First-principles data

orthorhombic RuTaP (Pnma, orthorhombic), electron carriers
functional: r2SCAN + spin-orbit coupling
remark: The undoped crystal's own electrons and holes change the coefficient by 10 μV/K or more up to 10²¹ per cm³ at 300 K, up to 10²¹ at 600 K and up to 10²¹ at 900 K, and the second set's often at heavier doping and lower temperature too. Those values hang on the overlap, and on giving electrons and holes the same relaxation time. r2SCAN can close a real gap. HSE06 gives these bands no gap
Seebeck coefficient α for a doping density of 1e+18/cm³ at 900 K: -5 uV/K
Seebeck coefficient α for a doping density of 1e+19/cm³ at 900 K: -5 uV/K
Seebeck coefficient α for a doping density of 1e+20/cm³ at 900 K: -6 uV/K
Seebeck coefficient α for a doping density of 1e+21/cm³ at 900 K: -10 uV/K

monoclinic NaK2BP2 (C2/m, monoclinic), electron carriers
functional: r2SCAN + spin-orbit coupling
Seebeck coefficient α for a doping density of 1e+18/cm³ at 900 K: -739 uV/K
Seebeck coefficient α for a doping density of 1e+19/cm³ at 900 K: -541 uV/K
Seebeck coefficient α for a doping density of 1e+20/cm³ at 900 K: -343 uV/K
Seebeck coefficient α for a doping density of 1e+21/cm³ at 900 K: -152 uV/K

monoclinic NbNdO4 (C2/c, monoclinic), holes in the valence band
functional: r2SCAN + spin-orbit coupling
Seebeck coefficient α for a doping density of 1e+18/cm³ at 900 K: 820 uV/K
Seebeck coefficient α for a doping density of 1e+19/cm³ at 900 K: 622 uV/K
Seebeck coefficient α for a doping density of 1e+20/cm³ at 900 K: 424 uV/K
Seebeck coefficient α for a doping density of 1e+21/cm³ at 900 K: 232 uV/K

cubic Cd7MgTe8 (F-43m, cubic), electron carriers
functional: r2SCAN + spin-orbit coupling
Seebeck coefficient α for a doping density of 1e+18/cm³ at 900 K: -359 uV/K
Seebeck coefficient α for a doping density of 1e+19/cm³ at 900 K: -178 uV/K
Seebeck coefficient α for a doping density of 1e+20/cm³ at 900 K: -65 uV/K